Simulation summary

Compound & Space group & Method & ΔEf [eV atom⁻¹] & expt. \\
\hline
Ba4IrO7 & Pc & DFT-r2SCAN & -2.35 & - \\
Mg2Cd2OF6 & Fd-3m & r²SCAN+rVV10 & -3.08 & - \\
Rb2MnTeO6 & P-3m1 & r²SCAN+U & -1.64 & - \\
K2(NO2)(NO3) & Pmn2_1 & DFT-r2SCAN & -1.02 & - \\
TiTc2N4 & Pnnm & DFT-r2SCAN & -0.53 & - \\
CsLa2CuSe4 & Cmcm & r²SCAN+rVV10 & -1.83 & - \\
Ca3SnTe4 & I4/mmm & r²SCAN+rVV10 & -1.50 & - \\
FeSi-type manganese silicide & - & DFT-r2SCAN & -0.32 & formation enthalpy -58.8 kJ/mol (298 K) \\
Tl2ThTe3 & C2/m & DFT-r2SCAN & -0.97 & - \\
Ca2ErTaO6 & Pc & DFT-HSE06 & -3.29 & - \\
Li4CdGe2TeS6 & Cc & r²SCAN+rVV10 & -0.95 & - \\
CsOs2As2 & I4/mmm & DFT-r2SCAN & -0.21 & - \\
Sc5Hf6N12 & P-3m1 & DFT-r2SCAN & -1.98 & - \\
HfZr35Ni11N12Po & P1 & DFT-r2SCAN & -1.03 & - \\
KFe6Co6Ge6 & P-6 & DFT-r2SCAN & -0.02 & - \\
LaYSe3 & Cmcm & r²SCAN+rVV10 & -2.29 & - \\
Pt9Al & P-62m & DFT-PBEsol & -0.26 & - \\
Na8Mg9Al6SiP16 & P1 & HSEsol & -0.70 & - \\
SrNi2 & P-3m1 & r²SCAN+rVV10 & 0.00 & - \\
CsTaP2 & C2/c & DFT-r2SCAN & -0.50 & - \\
indium(II) sulfide & R3m & r²SCAN+rVV10 & -0.69 & InS (Pnnm): formation enthalpy -33 kcal/mol (298 K) \\
Cu6As & P6_3/m & DFT-r2SCAN & 0.04 & - \\
TlPbIn9Hf3(BO3)14 & R3 & DFT-r2SCAN & -2.47 & - \\
La2Al2B9 & I4/mmm & DFT-r2SCAN & -0.55 & - \\